With hybrid DFT (HSE06), we obtain for an N vacancy with added 2 F near the interface of SiO2 on the polar faces of GaN (1.3 Å into the GaN from interface 1, the Ga face, (0001), of GaN against SiO2) (remark: one site in one model) a total spin magnetisation in charge state 0 of 1 μB and a largest atomic Hirshfeld spin population, on Ga, charge state 0 of 0.56 μB.